At the r2SCAN level, a Cl_Si center in diamond cubic elemental silicon [Fd-3m, No. 227] (charge +2, 1 unpaired electron) (remark: rough, as an atom is too loosely held to be harmonic; its structure depends on the supercell's size) shows a bond-stretching force constant k between Cl and its nearest Si neighbor of 2.6 eV/Å² and a radial force constant kr between Cl and each of the 2nd to 4th closest neighbouring Si atoms of -0.6 eV/Å².